DFT results

Formula; Symmetry; System; Theory; Remark; Result; measured
Pb2ZrGeN4; Cm; -1% biaxial strain in the (100) plane; DFT-LDA; -; "hole mass (harmonic mean over directions) 0.665 m_e; energy relative to the unstrained cell 1.634 meV/atom; mean in-plane stress, positive in tension -1.687 GPa"; -
chalcopyrite AgGaS₂; I4̄2d, tetragonal; -; GLLB-SC; -; computed smallest direct gap 2.204 eV; band gap 2.7 eV (300 K, thermal gap)
orthorhombic AuCd₄; Ccce, orthorhombic; -; revPBE+D3(BJ); doubtful; density of states within about 0.2 eV of the Fermi level 0.303 states/eV per atom; -
orthorhombic N₂O₃Zr₃; Cmc2₁, orthorhombic; -; r2SCAN meta-GGA; doubtful; hole mass (harmonic mean over directions) 1.844 m_e; -
I₃Sb; -; 2D slab, isotropic in-plane strain of +1.6%; DFT-LDA; without LO-TO splitting; highest zone-center phonon 182 cm-1; -
SbGa2AlN4; P-42m; -; DFT (PBEsol); -; density of states within about 0.2 eV of the Fermi level 0.274 states/eV per atom; -
Sb2O3; P-3m1; -; AM05; doubtful: the cell is unstable against strain in DFT; "elastic constant C44 57.81 GPa; Poisson's ratio (Hill average) 0.364; longitudinal speed of sound in a polycrystal 5.132 km/s; transverse speed of sound in a polycrystal 2.374 km/s; elastic Debye temperature 328.2 K"; -
rhombohedral ordered Sn₀.₂Si₀.₈C; R3m, rhombohedral; (101̄0) in-plane biaxial strain of -1%; GFN1-xTB (tight binding); -; volume 11 Å³/atom; -